Calculated properties

α-cristobalite SiO2(101) with single silanols (one OH per surface Si) at 4.9 per nm², reaction O-Sb(OEt)2* + H2O → O-Sb(OH)(OEt)* + EtOH (co-reactant's ligand exchange; following O-H* + Sb(OEt)3 → O-Sb(OEt)2* + EtOH; the grafted Sb is bonded to one O of the surface), 1.63 nm² surface cell | transition-state theory on RPBE//r2SCAN+rVV10 (remark: r2SCAN+rVV10 missed its lab check on barriers) | log₁₀ of the first-order rate constant for reaction from the adsorbed state, in s⁻¹, at 300 °C 6.0 | log₁₀ of the first-order rate constant for reaction from the adsorbed state, in s⁻¹, at 400 °C 7.0
hydroxylated monoclinic HfO2(-111), with 2.3 terminal OH and 2.3 bridging OH per nm², reaction O-H* + GeF4 → O-GeF3* + HF (first ligand exchange), 1.31 nm² cell | transition-state theory on r2SCAN+rVV10 (remark: this method missed its lab check on barriers; other bonds change too; the products lie above the transition state) | log10 of the first-order rate constant in s⁻¹ for barrier crossing from the adsorbed state at 100 °C -4.0 | log10 of the first-order rate constant in s⁻¹ for barrier crossing from the adsorbed state at 200 °C -0.6 | log10 of the first-order rate constant in s⁻¹ for barrier crossing from the adsorbed state at 300 °C 1.6 | log10 of the first-order rate constant in s⁻¹ for barrier crossing from the adsorbed state at 400 °C 3.1
β-Si3N4(0001) surface with 6.0 NH2/nm² and 6.0 NH/nm², reaction Ta-N-H* + TaCl5 → Ta-N-TaCl4* + HCl (next cycle's ligand exchange; following N-H* + TaCl5 → N-TaCl4* + HCl and then N-TaCl4* + NH3 → N-TaCl3(NH2)* + HCl and then N-TaCl3(NH2)* + NH3 → N-TaCl2(NH2)2* + HCl and then N-TaCl2(NH2)2* + NH3 → N-TaCl(NH2)3* + HCl and then N-TaCl(NH2)3* + NH3 → N-Ta(NH2)4* + HCl; the grafted Ta is bonded to one NH of the surface), 1.50 nm² supercell | transition-state theory on HSE06-D3(BJ)//r2SCAN+rVV10 (remark: r2SCAN+rVV10 missed its lab check on barriers; a lower path may exist; the products lie above the transition state; the saddle may be that of another motion) | log10 of the first-order rate constant in s⁻¹ for barrier crossing from the adsorbed state at 100 °C 6.4 | log10 of the first-order rate constant in s⁻¹ for barrier crossing from the adsorbed state at 200 °C 7.9 | log10 of the first-order rate constant in s⁻¹ for barrier crossing from the adsorbed state at 300 °C 8.9 | log10 of the first-order rate constant in s⁻¹ for barrier crossing from the adsorbed state at 400 °C 9.6
α-Al2O3(0001), hydroxylated, 15.3 bridging OH groups/nm², reaction Cr(CO)6 → Cr(CO)5* + CO (neutral ligand's displacement), 1.37 nm² surface cell | transition-state theory on rev-vdW-DF2//r2SCAN+rVV10 (remark: not checked against measurements; the saddle may be that of another motion) | log₁₀ of the first-order rate constant for reaction from the adsorbed state, in s⁻¹, at 300 °C -0.6 | log₁₀ of the first-order rate constant for reaction from the adsorbed state, in s⁻¹, at 400 °C 1.5
otherwise clean Si(111)-2x2 adatom structure, reaction F* + H* → HF(g) (recombinative desorption) at an adatom and the nearest rest atom (Si-F and Si-H), 1.54 nm² surface cell | transition-state theory on rev-vdW-DF2//r2SCAN+rVV10 (remark: r2SCAN+rVV10 missed its lab check on barriers; the products lie above the transition state) | log k (base 10, s⁻¹), 400 °C -4.9 | log k (base 10, s⁻¹), 600 °C -0.7 | log k (base 10, s⁻¹), 800 °C 2.0 | log k (base 10, s⁻¹), 1000 °C 3.8
otherwise adsorbate-free InN(11-20) surface, reaction CH3* → CH2* + H* (decomposition of an adsorbed fragment; the group's H moves to a surface N atom that is three or more bonds from its site, and its C atom bonds to a surface In atom that is two bonds from its site) at two bonded surface atoms (In-CH3 and N-H), 1.40 nm² surface cell | transition-state theory on rev-vdW-DF2//r2SCAN+rVV10 (remark: r2SCAN+rVV10 missed its lab check on barriers) | log k (base 10, s⁻¹), 400 °C 4.3 | log k (base 10, s⁻¹), 550 °C 5.9 | log k (base 10, s⁻¹), 700 °C 7.0
Ti(0001) with a terrace F coverage of 3.4 nm⁻², etch step *TiF + *F → TiF2(g) (the Ti is an adatom, and takes F from the terrace), 1.19 nm² surface cell | transition-state theory on RPBE//r2SCAN+rVV10 (remark: not checked against measurements; its electronic state is in doubt; r2SCAN+rVV10's magnetism here may be an artefact; the products lie above the transition state) | base-10 logarithm of the rate constant over the barrier, in s⁻¹, at 25 °C 4.1 | base-10 logarithm of the rate constant over the barrier, in s⁻¹, at 250 °C 7.9 | base-10 logarithm of the rate constant over the barrier, in s⁻¹, at 600 °C 9.9
otherwise adsorbate-free Si0.5Ge0.5(001) 2×1 surface, epitaxially strained to Si (−2.0%), reaction SiHCl* → SiCl* + H* (decomposition of an adsorbed fragment; the group's H moves to a surface Ge atom that is bonded to its site) bridging neighbouring atoms of two dimers in one row (Si and Si), 2.36 nm² surface cell | transition-state theory on HSE06-D3(BJ)//r2SCAN+rVV10 (remark: r2SCAN+rVV10 missed its lab check on barriers; one random arrangement of the alloy; the reference surface relaxed to a lower form) | log k (base 10, s⁻¹), 400 °C 5.6 | log k (base 10, s⁻¹), 600 °C 7.4 | log k (base 10, s⁻¹), 800 °C 8.5 | log k (base 10, s⁻¹), 1000 °C 9.3
fluorinated ZnO(10-10) in the wurtzite structure, 11.9×10¹⁴ F/cm², ligand transfer F* + BFCl2 → Cl* + BF2Cl, which hands Cl to a top Zn atom (originally bonded to 4 F and 1 O), 1.34 nm² surface cell | transition-state theory on r2SCAN+rVV10 (remark: this method missed its lab check on barriers; a barrierless path may exist; the surface is metastable, as it has a lower form) | log10 of the first-order rate constant in s⁻¹ for reaction of the adsorbed reactant at 150 °C 12.0
clean GaSb(110) surface, reaction PH2C(CH3)3(g) → PHC(CH3)3* + H* (dissociative adsorption; PHC(CH3)3 goes to the Ga atom and H to the Sb atom) at two bonded surface atoms (bare Ga and bare Sb), 1.58 nm² surface cell | transition-state theory on RPBE//r2SCAN+rVV10 (remark: r2SCAN+rVV10 missed its lab check on barriers) | log₁₀ of the first-order rate constant for reaction from the adsorbed state, in s⁻¹, at 400 °C 2.6
H-terminated Ge(100)-(2×1) with one H per dimer atom, reaction Ge-H* + Hf(NEtMe)4 → Ge-NEtMe* + HfH(NEtMe)3 (ligand's swap with surface hydrogen), 1.28 nm² surface cell | transition-state theory on ωB97M-V//r2SCAN+rVV10 (remark: not checked against measurements; crowded by its periodic images; the products lie above the transition state) | log₁₀ of the first-order rate constant for reaction from the adsorbed state, in s⁻¹, at 100 °C -2.4 | log₁₀ of the first-order rate constant for reaction from the adsorbed state, in s⁻¹, at 200 °C 0.8 | log₁₀ of the first-order rate constant for reaction from the adsorbed state, in s⁻¹, at 300 °C 2.8 | log₁₀ of the first-order rate constant for reaction from the adsorbed state, in s⁻¹, at 400 °C 4.3
amorphous Si2N2O with 1.7 NH2, 3.4 OH and 3.4 NH per nm², reaction NH2* + H2O → OH* + NH3 (surface group's replacement), 1.18 nm² supercell | transition-state theory on rev-vdW-DF2//r2SCAN+rVV10 (remark: not checked against measurements; its edge-sharing tetrahedra may be unusually reactive; one patch of a glass that a learned potential made) | log10 of the first-order rate constant in s⁻¹ for barrier crossing from the adsorbed state at 300 °C 3.4 | log10 of the first-order rate constant in s⁻¹ for barrier crossing from the adsorbed state at 400 °C 4.7